DFT results

Task: estimate the PBEsol result for rhombohedral SnCd₃SeTe₃ (R3m).
Answer: V/N 26.6 A^3/atom

Task: estimate the r²SCAN result for MoCuAl4 (I4/mmm).
Answer: mass density 4.229 g/cm^3, average nearest-neighbor distance 2.581 Å, length of lattice vector a 6.172 Å, c lattice constant 5.512 Å and average distance from the Mo site to its 10 nearest neighbors 2.616 Å

Q: What does optB88-vdW+U give for monoclinic AuCdAlS₃ (Cm)?
A: The computed direct band gap is 0.457 eV.

Task: estimate the MACE-MPA-0 (machine-learned potential) result for monoclinic cadmium pyroarsenate (C2/c).
Answer: max. Γ phonon freq. (computed cell) 877.5 cm⁻¹

Task: estimate the BEEF-vdW result for orthorhombic YPd (Cmcm).
Answer: minimum optical phonon frequency ω_min at the Γ point (imaginary modes negative) 87.76 cm⁻¹

Task: estimate the r2SCAN+D4 result for cubic ordered Mg₀.₅Zn₀.₅KH₃ (Fm3̄m).
Answer: m_e* 0.30 mₑ

Q: What does r2SCAN+D4+SOC give for tetragonal Hg₅Cu (P4/mmm)?
A: The mean density of states in a window of roughly ±0.2 eV centred on E_F is 0.318 states/eV per atom.

Task: estimate the TASK result for triclinic ZnYGaSe₂STe (P1).
Answer: m_e* 0.53 mₑ

Task: estimate the mBJ result for tetragonal BeCdSi₂As₄ (I4̄).
Answer: m_e* 0.29 mₑ

Q: What does PBEsol give for In4P3As (R3m) (remark: without LO-TO splitting)?
A: The ω_max(Γ) is 324 cm⁻¹.

Task: estimate the rSCAN result for tetragonal Cd₃SnS₄ (P4/mmm).
Answer: ΔE_f -0.61 eV atom⁻¹

Q: What does HSE06 give for rhombohedral SrPdH₆ (R3̄m)?
A: The computed direct band gap is 3.478 eV.

Task: estimate the r2SCAN+rVV10 result for cubic ordered Ta₀.₅Nb₀.₅Co₃ (Fm3̄m).
Answer: mean density of states in a window of roughly ±0.2 eV centred on E_F 0.699 states/eV per atom

Task: estimate the mBEEF result for tetragonal CuAuIn₄ (P4/mmm).
Answer: ΔE_f -0.24 eV atom⁻¹

Q: What does MACE-MPA-0 (machine-learned potential) give for tetragonal Zr₂CuAs₄ (P4̄m2) (+0.75% equibiaxial strain in (001)) (remark: without LO-TO splitting)?
A: The ω_max(Γ) is 215 cm⁻¹.

Task: estimate the LDA result for BS (P-3m1).
Answer: V/N 13.2 A^3/atom